Computed values

formula; symmetry; system; functional; remark; result
Ba2NbTiO6; P4/mmm; P substituting for O (next to 2 Ti), 1 in 24; LDA; -; N(E) within ~0.4 eV of EF 0.185 states/eV per atom
cubic NbO; Pm-3m, cubic; Hᵢ[0], simulation box of 24 atoms; PBE; -; N(E) within ~0.4 eV of EF 0.365 states/eV per atom
trigonal ordered Sn₀.₅Ge₀.₅Se₂; P-3m1, trigonal; Ga_{Sn}, 1-in-4 replacement; r²SCAN+rVV10; -; N(E) within ~0.4 eV of EF 0.404 states/eV per atom
Ti4Nb3Al9; P4/mmm; -; PBE; -; N(E) within ~0.4 eV of EF 0.625 states/eV per atom
trigonal Co₂Ag; P-3m1, trigonal; -; LDA; -; "N(E) within ~0.4 eV of EF 0.927 states/eV per atom; spin polarisation near the Fermi level -60.30 %; largest local spin magnetic moment μ_spin 1.682 μ_B"
tetragonal NaAgSc₂Te₃Se; P4/mmm, tetragonal; -; PBE; -; N(E) within ~0.4 eV of EF 0.302 states/eV per atom
orthorhombic W₃Ti₅Si₆Ge₂; Pmm2, orthorhombic; As_{Si} (next to 2 Ge, 4 Si, 3 Ti and 3 W), 16.7% As doping; r2SCAN; -; N(E) within ~0.4 eV of EF 0.460 states/eV per atom
WC-type TaC; -; -; PBE; -; N(E) within ~0.4 eV of EF 0.759 states/eV per atom
monoclinic Ta₂Mo₂S₅Se₃; Pm, monoclinic; -; r²SCAN+rVV10; doubtful; N(E) within ~0.4 eV of EF 0.431 states/eV per atom
rhombohedral HfZr₂Ti₂N₅; R-3m, rhombohedral; -; PBE; -; N(E) within ~0.4 eV of EF 0.355 states/eV per atom
cubic Hf₄CN₃; Pm-3m, cubic; -; optB86b-vdW; -; "N(E) within ~0.4 eV of EF 0.258 states/eV per atom; ΔH_mix relative to HfN (Fm-3m) and HfC (Fm-3m) -46.02 meV per atom"
Al2Cu; P-3m1; -; PBE; -; N(E) within ~0.4 eV of EF 0.273 states/eV per atom